First-principles data

With PET-OMat-S (machine-learned potential), we obtain for Cd5HgSTe5 (P3m1) a C44 of 11.85 GPa, a ν_H of 0.333, a longitudinal sound velocity v_l (polycrystalline) of 3.069 km/s, an isotropic aggregate V_S of 1.536 km/s and an elastic-constant Debye temperature T_D of 157.3 K.

With GAM, we obtain for ZnWN2 (P63/mmc) a volume per atom of 10 A^3/atom.

Calculations on Rb2ZnH4 (I4/mmm) with hybrid DFT (HSE06) yield a frequency of the lowest Γ-point optical mode (negative values denote imaginary frequencies) of -301.1 cm-1.

Calculations on BaTiAs2 (P63/mmc) (on the lattice of BaHfAs2) with DFT (r2SCAN) yield a calculated VBM–CBM gap of 0.0 eV.

Calculations on Ta3TiV2C6 (P3m1) with optPBE-vdW yield a volume per atom of 10 A^3/atom.

Calculations on LaCu2Al (R-3m) with DFT (r2SCAN) yield a volumetric mass density of 6.129 g/cc, an average nearest-neighbor distance of 2.616 angstrom, a lattice constant a of 4.270 angstrom, a unit cell dimension c of 15.08 angstrom and a mean La-site bond distance (CN = 14) of 3.311 angstrom.

Calculations on MgCN2 (R-3m) (at 12 GPa) with DFT (r2SCAN) yield a ΔV/V of -9.405 %.

Calculations on NiB (Cmcm) (+4.5% shear deformation between [010] and [100]) with SCAN yield a DOS within ~0.2 eV of E_F of 0.275 states/eV per atom and an average v_F of 4.836 10⁵ m/s.

Calculations on VMnIrNi (Pmmm) with MACE-MPA-0 (machine-learned potential) yield a volume per atom of 13 A^3/atom.

With DFT (PBEsol), we obtain for SrPdZn2 (R3m) a (ρλ)_ab of 9.959 10⁻¹⁶ Ω m², a ν_H of 0.319, a longitudinal sound velocity v_l (polycrystalline) of 3.712 km/s, an isotropic aggregate V_S of 1.914 km/s and an elastic-constant Debye temperature T_D of 227.9 K.

With rev-vdW-DF2, we obtain for Ca2RhSi (Amm2) a volume per atom of 24 A^3/atom.

Calculations on Zn4OTe3 (P-43m) (-1.5% (001) biaxial strain) with AM05 (remark: doubtful) yield a DOS within ~0.2 eV of E_F of 0.196 states/eV per atom.

Calculations on Ag2ZnSn (I-4m2) with DFT (PBEsol) yield a volume per atom of 18 A^3/atom.

With DFT (r2SCAN), we obtain for MgTi2Cu3 (P4/mmm) (fixed MgTi2Pd3 cell) a frequency of the lowest Γ-point optical mode (negative values denote imaginary frequencies) of 85.92 cm-1.

Calculations on BaCa3Zn4Ge4 (C2/m) (-1.6% strain applied along the [001] axis) with PET-OMAD-S (machine-learned potential) yield a strain energy E_s of 2.224 meV atom⁻¹ and a tension-positive uniaxial stress of -1.873 GPa.

Calculations on CaAg2TiS4 (I-4) with DFT (r2SCAN) yield a frequency of the lowest Γ-point optical mode (negative values denote imaginary frequencies) of 29.17 cm-1, a direction-averaged optical dielectric constant of 6.189, a long-wavelength refractive index n_∞ averaged over polarisation directions of 2.488 and an optical birefringence (extraordinary minus ordinary) of -0.097.